First-principles data

amorphous SiO2 with 4.1 OH per nm², reaction WF6 → WF5* + F* at a full inhibitor layer of (dimethylamino)trimethylsilane (bound by SiMe3(NMe2) + H* → SiC3H9* + C2H7N; 2.8 per nm²), 1.45 nm² cell, gas at 10 Pa by transition-state theory on optB88-vdW//r2SCAN+rVV10 (remark: not checked against measurements; from a constrained structure, not a true saddle; includes a rearrangement of the surface; one patch of a glass that a learned potential made; the slab has a lower form; with estimated vibrations) → log10 of the rate constant of the reaction from the adsorbed state in s⁻¹ (400 °C) 3.4
amorphous Si3N4 with 4.3 NH2 and 4.3 NH per nm², reaction RuO4 → RuO4* (in which the surface's Si-N bond parts) at a full inhibitor layer of benzotriazole (bound by benzotriazole + NH2* → C6H4N3* + NH3; 3.4 per nm²), 1.16 nm² cell, gas at 10 Pa by transition-state theory on HSE06-D3(BJ)//r2SCAN+rVV10 (remark: not checked against measurements; a structure isn't fully relaxed; from a constrained structure, not a true saddle; its edge-sharing tetrahedra may be unusually reactive; one patch of a glass that a learned potential made; the slab has a lower form; with estimated vibrations) → log10 of the rate constant of the reaction from the adsorbed state in s⁻¹ (250 °C) -15.8